Computed values

compound & space group & functional & calculated band gap [eV] \\
\hline
Zn3CdO8 & R-3 & DD-r²SCANH & 5.07 \\